{"compound": "the gas-phase reaction Mg(NH2)2 → Mg(NH2) + NH2", "method": "a collision-limit estimate on CCSD(T)//PBE0-D3(BJ)", "remark": "not checked against measurements", "log10 of an upper bound on the high-pressure rate constant in s⁻¹ (200 °C)": -21.1, "log10 of an upper bound on the high-pressure rate constant in s⁻¹ (300 °C)": -14.4, "log10 of an upper bound on the high-pressure rate constant in s⁻¹ (400 °C)": -9.7}
{"compound": "interstitial H in amorphous In-Zn oxide (In:Zn = 1:1)", "system": "162-atom sample no. 4, Fermi level at the conduction band minimum, against ½H2", "method": "HSE06", "remark": "a learned potential made the glass; not checked against measurements; corrected for the glass's own relaxation", "formation energy at the most stable site (charge +1) [eV]": -1.53}
{"compound": "aluminium nitride", "system": "complex formed by a Si-on-Al substitution and a missing Al atom, in its lowest form at each charge", "method": "r2SCAN", "remark": "not checked against measurements", "lowest principal value of the elastic dipole (positive if it expands the crystal) (charge -2, Fermi level at the valence band top) [eV]": -13.5, "middle principal value of the elastic dipole (positive if it expands the crystal) (charge -2, Fermi level at the valence band top) [eV]": 9.9, "highest principal value of the elastic dipole (positive if it expands the crystal) (charge -2, Fermi level at the valence band top) [eV]": 12.8}
{"compound": "γ-TiCu", "system": "r2SCAN structure", "method": "r2SCAN", "ballistic conductance per area (across the (001) plane) [×10¹⁵ S/m²]": 0.507, "ballistic conductance per area (across the (100) plane) [×10¹⁵ S/m²]": 0.730, "ballistic conductance per area (across the (110) plane) [×10¹⁵ S/m²]": 0.700, "ballistic conductance per area (across the (101) plane) [×10¹⁵ S/m²]": 0.704, "ballistic conductance per area (across the (111) plane) [×10¹⁵ S/m²]": 0.688}
{"compound": "a-In–Ga–Zn–O with cation ratio In:Ga:Zn = 1:2:1", "system": "H atom (neighbours Ga at 1.60 Å (which has 3 O), In at 1.91 Å (4 O); nearest O at 2.46 and 2.57 Å) at an O vacancy holding two H (charge 0; as two H on metals; the missing O was bonded to 1 In, 2 Ga and 1 Zn; nearest metals Ga at 1.8 Å, Ga at 2.1 Å, In at 2.1 Å, Zn at 2.6 Å and Zn at 3.6 Å)", "method": "HSE06 on r2SCAN geometries", "remark": "such values missed their lab check, which had only other elements; a learned potential made the glass", "quadrupole coupling C_Q of ²H [MHz]": 0.076, "field-gradient asymmetry η": 0.34}
{"compound": "Au", "space_group": "Fm-3m", "system": "Se on Au's site at the top of the slip by 1/6[11-2] on (111)", "method": "r2SCAN", "Bader charge of Se (on the site nearest the fault plane) [e]": -0.12, "distance from Se to its nearest atom (on the site nearest the fault plane) [Å]": 2.736, "Bader charge of Se (far from the fault) [e]": -0.12, "distance from Se to its nearest atom (far from the fault) [Å]": 2.944, "relaxation volume (far from the fault) [Å³]": 3.9}
{"compound": "Al0.67Sc0.33N (wurtzite), B content 2.08% of cation sites", "system": "stress-free, one quasi-random Al31Sc16BN48 cell, uniform polarization reversal through the layered hexagonal structure", "method": "r2SCAN+rVV10", "remark": "not checked against measurements", "switching barrier [meV per formula unit]": 95.3, "energy of the reversed state relative to the start, with the dopants left in place [meV per formula unit]": 5.0}
{"compound": "OH adsorbed on Mo(110) precovered with 1.7 (CH3)3CN per nm²", "system": "1.75 nm² cell", "method": "optB88-vdW//rev-vdW-DF2", "remark": "the same calculation in rev-vdW-DF2 missed its lab check on clean surfaces; the clean surface's cell may differ in width", "change in adsorption energy from the clean surface (positive if weaker) [eV]": 0.01}
{"compound": "amorphous SiO2/amorphous InGaZnO4 heterostructure", "system": "interstitial H (charge +1; 6.0 Å into the amorphous InGaZnO4 from the interface; nearest its centre are H at 0.0 Å, O at 1.0 Å and O at 1.9 Å) in a stack", "method": "PBEsol on HSE06 geometries", "remark": "atoms' shifts narrowly missed their lab check; one small model of the interface", "initial-state O 1s binding-energy shift caused by the defect (one atom 1.0 Å from the defect's centre) [eV]": 1.15, "initial-state O 1s binding-energy shift caused by the defect (one atom 1.9 Å from the defect's centre) [eV]": 0.44, "initial-state Zn 2p binding-energy shift caused by the defect (one atom 2.4 Å from the defect's centre, the lower in value of 2 sorts there) [eV]": 0.24, "initial-state Zn 2p binding-energy shift caused by the defect (one atom 2.4 Å from the defect's centre, the higher in value of 2 sorts there) [eV]": 0.47, "initial-state In 3d binding-energy shift caused by the defect (one atom 2.5 Å from the defect's centre) [eV]": 0.34, "initial-state O 1s binding-energy shift caused by the defect (one atom 2.6 Å from the defect's centre) [eV]": 0.36}
{"compound": "beta-gallium sesquioxide", "system": "complex formed by a C-on-O substitution and a Mg-on-Ga substitution, charge +2, at a 6-fold site of Ga and a 3-fold site of O, C1 symmetry, local vibrational mode: the 2nd highest of 2, mainly a stretch of O-C", "method": "RPBE at r2SCAN's lattice", "remark": "its lab check passed, but had no case like this", "harmonic wavenumber [cm-1]": 965}
{"compound": "shorted MIM capacitor with a wurtzite Al0.67Sc0.33N(0001) dielectric and Pt(111) electrodes", "system": "8 cation planes thick, ordered alloy with zigzag chains of the rarer cation, fcc Pt strained to fit the film, abrupt single-domain model, with 1/3 H added for each outermost cation at its top interface, polarized away from the top interface", "method": "RPBE on r2SCAN+rVV10 geometries", "remark": "not checked against measurements", "shift of the top interface's electron barrier from the stoichiometric interface's [eV]": 0.14}
{"compound": "bare Ru(0001)", "system": "reaction [C4H7O2]* + Hf(NMe2)4 → NMe2* + [C4H7O2]Hf(NMe2)3* (Hf(NMe2)4 = tetrakis(dimethylamido)hafnium) at a full inhibitor layer of butanoic acid (bound by nPrCOOH → C4H7O2* + ½ H2; 6.3 per nm²), less one molecule per cell,, 1.57 nm² cell", "method": "rev-vdW-DF2//r2SCAN+rVV10", "remark": "not checked against measurements; from a constrained structure, not a true saddle", "transition-state energy (relative to the separated reactants) [eV]": 5.80, "activation barrier (from the adsorbed state) [eV]": 6.30}